DFT results

Q: What does DFT-HSE06 give for Si on Ti's site in a stack of monoclinic HfO2(010) between TiN(001) electrodes with 7.5 more O per nm² (in the electrode's outer plane at interface 1, at a site bonded to 5 N + 1 O, 9.4×10¹³ per cm²) (remark: one site in one model; another form of the defect shifts it differently; only its sign was checked against measurements)?
A: The Δφ_bn (positive if EWF rises) is -0.07 eV.

Task: estimate the DFT-PBEsol result for carbon on the nitrogen site in an amorphous HfO2/amorphous SiO2 stack between TiN(001) electrodes with 1.7 excess oxygen atoms per nm² (in the electrode's outer plane at interface 1 (with the amorphous HfO2), at a site bonded to 5 Ti, 8.6×10¹³ per cm²) (remark: one site in one model; only its sign was checked against measurements).
Answer: Δφ_bn (positive if EWF rises) -0.01 eV

Task: estimate the LAK result for an O vacancy in a stack of monoclinic HfO2(010) between Mo(110) electrodes (4.1 Å from the electrode's outer plane at interface 2, in the monoclinic HfO2, at a site bonded to 4 Hf, 9.4×10¹³ per cm²) (remark: one site in one model; only metastable here; only its sign was checked against measurements).
Answer: Δφ_bn (positive if EWF rises) 0.04 eV